DFT results

* diffusion of Cl along the Mo(110)–Ti(0001) coincidence boundary, matched at 15:14 surface cells, rotated by 0.4°, Ti strained by 1.4% and -0.6%: PBEsol (remark: the same calculation in r2SCAN missed its lab check; an idealized interface; metastable, as the host can rebuild around the defect; the defect probably lies lower away from the interface; not relaxed in its magnetic state; the interface's composition is only metastable; a lower structure of the clean boundary exists) migration activation energy E$_{m}$ of interstitial(cy) Cl parallel to [1-12] 1.70 eV